{"formula": "H|Ge1Si1|Br at −2.5% strain with 20×10¹² holes per cm²", "xc": "VASP (PBE, rigid bands)", "energy-gap Stark shift [meV]": 41}